Simulation summary

C2H6N6 in P21/c; r2SCAN+rVV10 shifted to the HSE06 gap; threshold energy for direct absorption of 1 per micrometer 5.29 eV; calculated offset of the absorption onset above the band gap 0.02 eV; threshold energy for direct absorption of 10 per micrometer 5.29 eV; α at 589 nm (direct transitions only) 0.00 per μm; ideal PCE at 0.5 μm absorber thickness (direct transitions only) 0.0 %
NpNa2Cl5 in Cmcm; r2SCAN+rVV10 shifted to the HSE06 gap; threshold energy for direct absorption of 1 per micrometer 3.84 eV; calculated offset of the absorption onset above the band gap 0.07 eV; threshold energy for direct absorption of 10 per micrometer 5.23 eV; α at 589 nm (direct transitions only) 0.00 per μm; ideal PCE at 0.5 μm absorber thickness (direct transitions only) 0.2 %